Computed values

BaFGaO4Sr2 (I4/mcm), Cd_Ga, sublattice concentration 1/4
functional: BEEF-vdW
net magnetic moment of the simulation cell (spin only): 1.004 Bohr magnetons
maximum atom-resolved spin moment: 0.167 Bohr magnetons

Mg2C3 (C2/m), (010) surface, 11.6 Å film
functional: HSE
electron affinity: 2.11 eV

Ti5WZn2 (I4/mmm), (100) surface plane, thickness t = 4.5 Å
functional: r²SCAN+SOC
remark: doubtful: it includes the strain energy of another functional's geometry
surface energy γ: 2.05 J m-2

Cd3Hg2S4Se (I-4m2)
functional: Stillinger-Weber (force field)
elastic stiffness c44: 35.79 GPa
Poisson's ratio (Voigt–Reuss–Hill average): 0.275
polycrystalline longitudinal elastic wave velocity vl: 4.093 km/s
polycrystalline transverse sound velocity: 2.280 km/s
Debye temperature from elastic constants: 256.7 K

Al3FeSn2Y3 (P-62m), (10-10) surface plane, thickness t = 6.2 Å
functional: GGA-PBEsol
N(E) within ~0.2 eV of EF: 0.885 states/eV per atom

B6Ba2O12Pb (R-3), La_Ba, sublattice concentration 1/4
functional: GGA-PBEsol
net magnetic moment of the simulation cell (spin only): 1 Bohr magnetons
maximum atom-resolved spin moment: 0.168 Bohr magnetons

Al2Ga3InN6 (P2), neutral V_N (next to 1 Al, 2 Ga and 1 In), 24-site supercell, all Δμ = 0 relative to the elemental phases
functional: SevenNet-0 (machine-learned potential)
E_form: 3.54 eV

TiS (P63/mmc), B substituting for S, 1 in 18
functional: PET-MAD-S 1.6 (machine-learned potential)
ΔE_sub: 2.52 eV

A15 SiTa3 (Pm-3n)
functional: MS1
N(E) within ~0.4 eV of EF: 0.899 states/eV per atom

Mn3Sb2 (R-3m), (10-11) surface plane, thickness t = 13.4 Å
functional: PBEsol+DMFT
largest persistent d-electron local moment in the paramagnet: 2.923 Bohr magnetons
largest instantaneous d-shell magnetic moment: 3.241 Bohr magnetons

In3S2Se2 (Imma)
functional: rSCAN
remark: doubtful: it includes the strain energy of another functional's geometry
formation energy from the elements: -0.63 eV/atom

PdAuSn (I4mm), (110) surface, 12.5 Å film
functional: DFT-LDA
work function φ: 4.96 eV

C4Ge2Pb2Si3Sn (P1)
functional: MS2
remark: doubtful: it includes the strain energy of another functional's geometry
formation energy from the elements: 0.67 eV/atom

potassium trichloride (KCl3) (P-1), S_Cl (4-fold site), sublattice concentration 1/24
functional: DFT-LDA
net magnetic moment of the simulation cell (spin only): 1 Bohr magnetons
maximum atom-resolved spin moment: 0.729 Bohr magnetons

Co2Ge2Zr (Fmmm)
functional: r²SCAN
a: 5.364 Å
cell parameter along the b axis: 5.365 Å
lattice constant c: 9.985 Å
crystal density: 8.191 g cm⁻³
mean nearest-neighbour (NN) spacing: 2.418 Å
mean bond length at the Zr site for 16-fold coordination: 3.041 Å

CN2NbTa2 (P3m1), Mo_Nb, sublattice concentration 1/4
functional: MACE-MPA-0 (machine-learned potential)
ΔE_sub: 0.83 eV

As4MoNb2Ta (P1)
functional: GGA-PBEsol
formation energy from the elements: -0.59 eV/atom

AgBi2SbTe4 (I4/mmm)
functional: HISS
remark: doubtful: the cell and its end members may not have kept one structure
ΔE_mix vs. I4/mmm AgSb3Te4 and I4/mmm AgBi3Te4: 6.069 meV/atom

BiS5Sc3Se (P21/m)
functional: PET-OMat-S (machine-learned potential)
formation energy from the elements: -1.45 eV/atom

lithium borocarbide (LiBC) (P63/mmc), (11-20) surface plane, thickness t = 5.5 Å
functional: revTPSS
computed minimum direct energy gap: 0.892 eV

Mn2Fe5Co (I4mm), (100) surface, 3.9 Å film
functional: HSE
remark: doubtful: it includes the strain energy of another functional's geometry
surface energy γ: 1.60 J m-2

Ni6CuIn5 (P-6m2)
functional: r²SCAN
a: 5.163 Å
lattice constant c: 8.498 Å

RuPd2Ni3GeSi2 (Amm2)
functional: HSE
remark: doubtful: it includes the strain energy of another functional's geometry
formation energy from the elements: -0.58 eV/atom

NNi2Si2Sr (I4/mmm), Ca_Sr, sublattice concentration 1/5
functional: r²SCAN
ΔE_sub: -0.07 eV

Ta2NbIn2S6 (C2)
functional: GGA-PBEsol
a: 9.948 Å
cell parameter along the b axis: 5.744 Å
lattice constant c: 8.536 Å

cadmium metastannate (CdSnO3) (R3c)
functional: GGA-PBEsol
formation energy from the elements: -1.48 eV/atom

W2B3 (Imm2), (100) surface, 12.1 Å film
functional: HISS
work function φ: 5.08 eV

Br6Ge2Pb (C2/m), two-dimensional crystal, number of layers: 1
functional: HISS
me*: 0.30 m_0

YbZnSn (P63mc), (10-10) surface, 15.9 Å film
functional: SOGGA
remark: doubtful: it includes the strain energy of another functional's geometry
surface energy γ: 1.48 J m-2

Y2RhPd (P4/mmm), neutral Pd vacancy, 32-atom cell, from the pure elements
functional: GGA-PBEsol
E_form: 1.86 eV

C3Hf2Nb (I4/mmm), neutral Nb_Hf, 30-atom supercell
functional: r²SCAN
N(E) within ~0.4 eV of EF: 0.243 states/eV per atom

AuCaP (P63/mmc), (11-20) surface plane, thickness t = 6.3 Å
functional: r²SCAN
surface energy γ: 0.98 J m-2